{"formula": "Ta2AuAl3 (20-21)", "sg": "#194", "xc": "the study of adsorption in HSE06+D4 (starting from r2SCAN's structures)", "adsorption energy of COOH by HSE06+D4 [eV]": -2.64, "adsorption energy of COOH less that of HCOO by HSE06+D4 [eV]": 1.18, "adsorption energy of HCOO by HSE06+D4 [eV]": -3.82}